Calculated properties

zinc-blende CdTe in F-43m, Sb on Cd's site; HSE06; emission FWHM at 300 K for hole capture in charge state 0 0.42 eV
hafnium zirconate (HfZrO4) in Cmmm, Mn substituting for Zr (Mn_Zr); DD-RSH-CAM (remark: this method missed its lab check on levels); PL band width W(300 K) for electron capture by the -1 state 0.89 eV
wurtzite beryllium monoxide in P63mc, Fe substituting for Be (Fe_Be); HSE06 (remark: this method missed its lab check on levels); PL band width W(300 K) for electron capture by the +1 state 0.83 eV
InAl3P4 in P-43m, W substituting for In (W_In), alloy with an ordered atomic arrangement; DD-RSH-CAM; emission FWHM at 300 K for hole capture in charge state 0 0.26 eV
Zn2SnO4 in P4122, W on Zn's site, on the 4a site with 6 O neighbours at a mean 2.13 Å; DD-RSH-CAM (remark: a lower state may be missing); PL band width W(300 K) for electron capture by the +4 state 0.72 eV
α-molybdic oxide in Pnma, Al at an interstitial site (Al_i); DD-RSH-CAM (remark: a lower state may be missing; a less sure level; this method missed its lab check on levels); emission FWHM at 300 K for hole capture in charge state +2 0.67 eV
monoclinic As2Se3 in P21/c, Rh on As's site, on the 4e site with 3 Se neighbours at a mean 2.42 Å; DD-RSH-CAM; emission FWHM at 300 K for hole capture in charge state -1 0.34 eV
Zn4SeS3 in P-43m, Re substituting for Zn (Re_Zn), alloy with an ordered atomic arrangement; DD-RSH-CAM; PL band width W(300 K) for electron capture by the +2 state 0.30 eV
β-yttrium(III) fluoride, P at an interstitial site (P_i); HSE06 (remark: a lower state may be missing; this method missed its lab check on levels); emission FWHM at 300 K for hole capture in charge state 0 0.86 eV
MgZn7Se8 in F-43m, Nb on Zn's site, an ordered alloy, on the 4b site with 4 Se neighbours at a mean 2.47 Å; HSE06; PL band width W(300 K) for electron capture by the +2 state 0.30 eV
C-type scandium(III) oxide, Ce substituting for Sc (Ce_Sc), 8a site, CN = 6 (O), d_avg = 2.12 Å; HSE06 (remark: not checked against measurements); emission FWHM at 300 K for hole capture in charge state 0 0.76 eV
magnesium aluminium oxide spinel in Fd-3m, Ru substituting for Al (Ru_Al); DD-RSH-CAM; PL band width W(300 K) for electron capture by the +1 state 0.76 eV